First-principles data

crystal & space group & method & centroid of the occupied Te 5s PDOS (E$_F$ = 0) [eV] & Te 5p orbital occupancy per atom & centroid of the occupied Te 5p PDOS (E$_F$ = 0) [eV] \\
\hline
Ba$_2$YMnTe$_5$ & Cmc2$_1$, No. 36 & r2SCAN+rVV10 & -10.18 & 4.9 & -1.72 \\